Simulation summary

compound, space group, system, method, remark, result
HfZrO₄, "Pc, no. 7", "nearest-neighbor C_O–C_O pair, polar orthorhombic phase, Hf and Zr in alternate (001) planes, charge 0, at a 4-fold site of O, C1 symmetry, local vibrational mode: the only one, mainly a stretch of C-C", r2SCAN, -, mode kinetic energy fraction on the second of the defect's two C atoms 0.51; kinetic energy distribution (KED) fraction for one of the two C atoms in the defect 0.48
OH-terminated α-Al₂O₃(11̄02) with 4.1 terminal OH nm⁻² and 4.1 bridging OH nm⁻², -, "band of the bend of OH bonded to three Al (the higher in wavenumber of 2 such; 5 modes per cell), 1.2 nm² cell", r2SCAN+rVV10, not checked against measurements, "integrated IR absorption intensity per cell, polarised along the surface normal 3.0 km/mol"
the reaction SiH2CH3* → CH3* + SiH2* on Ni-terminated δ-Ni2Si(100) (axes b < a < c), -, -, r2SCAN+rVV10//rev-vdW-DF2, the same calculation in rev-vdW-DF2 missed its lab check, "intrinsic activation energy of the surface step, from the adsorbed reactant 1.11 eV"
5-atom Pd cluster on the bare AlN(101̄0) surface, -, unreacted with the surface, rev-vdW-DF2, "the same calculation in r2SCAN+rVV10 missed its lab check; a larger cell may hold a lower, longer shape", energy of the heaped or upright form less the flat-lying form 0.10 eV
half-Heusler MgAuSn, "F4̄3m, no. 216", "averaged over orientations, single crystal with fully diffuse surfaces", PBEsol + a Boltzmann size-effect model, not checked against measurements; its bulk resistivity comes from a calculation that missed its lab check, thin-film resistivity at 295 K and 5 nm thickness 18.1 μΩ·cm; thin-film resistivity at 295 K and 10 nm thickness 13.0 μΩ·cm; thin-film resistivity at 295 K and 20 nm thickness 10.1 μΩ·cm; thin-film resistivity at 295 K and 50 nm thickness 8.29 μΩ·cm
Nb2CS MAX phase, P63/mmc, r2SCAN structure, HSE06 + Boltzmann transport with a constant mean free path, the same calculation in r2SCAN missed its lab check; a component's sign depends on the scattering that is assumed; so anisotropic that a polycrystal's value can lie far from the mean, "weak-field ordinary Hall coefficient at 295 K with the magnetic field along the a axis 1.44 ×10⁻¹⁰ m³/C; ordinary Hall coefficient R_0 in the low-field limit (T = 295 K, H ∥ c, negative for electrons) -0.091 ×10⁻¹⁰ m³/C; direction-averaged initial slope dρ_H/dB of the ordinary Hall resistivity at 295 K (negative if electron-like) 0.932 ×10⁻¹⁰ m³/C"
the gas-phase dissociative ionization e⁻ + Zr(NMe2)2 → Zr(NMe2) + NMe2⁺ + 2 e⁻, -, -, B2GP-PLYP-D3(BJ)//ωB97X-D3(BJ), "not checked against measurements; a ground state's spin is unsure; the ion is taken intact, though it has a lower isomer", thermochemical onset at 0 K 12.67 eV
Si(110) with a monolayer of F (one on each outermost Si atom), -, "etch step (*Si)SiF3 + *Si-F → *Si-*Si + SiF4(g) (SiF4 leaving, with a neighbour's F; once the site has reacted with 2 F2), 1.25 nm² cell", r2SCAN+rVV10, not checked against measurements; may include the relief of strain in an etched pit, "reaction energy (to the adsorbed products, before desorption) -1.03 eV"
Si2N2O, Cmc21, "Al on Si's site next to a vacancy of N, charge +1, spin 1/2, about C1 symmetry, nucleus: Si with 1 O at 1.62 Å and 3 N at 1.71 to 1.75 Å, 2.89 Å from the atom with the most spin", HSE06, this charge is never the stable one; not fully relaxed, atomic spin population (Voronoi partitioning) 0.006 electrons; net s-electron spin within the atom's projector augmented-wave sphere 0.001 electrons; PAW-sphere p spin population of the atom 0.003 electrons; N_d↑ − N_d↓ in the atom's PAW sphere 0.001 electrons
orthorhombic (Pca2_1) Hf₀.₅Zr₀.₅O₂(001) ferroelectric capacitor with W(110) electrodes at zero bias, -, "8 cation planes thick, ordered alloy, bcc W strained to fit the film, abrupt single-domain model, polarization counted from cubic fluorite, with 1 O removed for each outermost cation at its top interface, polarized away from the top interface", r2SCAN+rVV10, not checked against measurements, fraction of the bulk out-of-plane polarization retained at the center of the film 110 %
"van der Waals stack of 5 MoS₂ sheets in the order AbA, BaB, AcA, CbC, BcB", -, "sites lettered from the bottom, anions in capitals", LDA, not checked against measurements, a (fixed at the monolayer value) 3.120 Å; electrostatic potential of the top vacuum region relative to the bottom one -166.1 mV; out-of-plane dipole moment per unit area P_2D (positive upward) -1.471 pC/m
reaction C2H4* → 2 CH2* on Sc/Si-terminated ScSi(010) (axes c < a < b), -, -, rev-vdW-DF2, this method missed its lab check; the program warned about an electronic state, "intrinsic activation energy of the surface step, from the adsorbed reactant 1.90 eV; TS energy vs. gas-phase reactant 0.99 eV"
interstitial oxygen in amorphous indium gallium oxide (In:Ga = 1:5), -, "at a site where it rests at charge 0 as a peroxide ion, with O bonded to Ga at 1.91 Å, Ga at 2.07 Å, and O bonded to Ga at 1.98 Å, Ga at 2.29 Å, Fermi level at the conduction band minimum, against ½O2", HSE06, "a learned potential made the glass; not checked against measurements, and a related check on crystals missed; one site in one model", E_f (q = 0) 1.23 eV; E_f (q = -2) -1.03 eV
bare Mo(110), -, "C atom (in C4O4W; bonded to O and W) of the adsorbed product of the step W(CO)5* → W(CO)4* + CO* (earlier: W(CO)6 dissociates at its bond to CO), coverage 0.89 per nm²", RPBE ΔSCF on r2SCAN+rVV10 geometries, "its lab check passed, but had no case like this; the product may have lower forms", C 1s core-electron binding energy (CEBE) from E_F on a scale anchored to one measured line 285.40 eV
S on Zr's site in free-standing monolayer 1T-ZrS2, -, -, r2SCAN+rVV10 + spin-orbit coupling, one charge is never the lowest in HSE06 (negative U); such values missed their lab check, E(+/0) - E_VBM -0.61 eV; donor ionization energy (+/0) 2.10 eV; ε(+1/0) − E_vac -7.37 eV; acceptor ionization energy (0/-) 1.53 eV; E_CBM - E(0/-) -0.04 eV; ε(0/-1) − E_vac -5.23 eV
the reaction Al(CH3)2ClF* → Al(CH3)2F* + Cl* on Al-terminated Al3Ta(110), -, -, harmonic transition-state theory on rev-vdW-DF2, this method missed its lab check on barriers, "log10(k_1/s⁻¹), forward step, T = 200 °C 6.1; log10(k_1/s⁻¹), forward step, T = 300 °C 7.3; log10(k_1/s⁻¹), forward step, T = 400 °C 8.1; log₁₀(k_−1/s⁻¹), reverse step, per site with θ = 1 for each reacting adsorbate, T = 300 °C 8.4"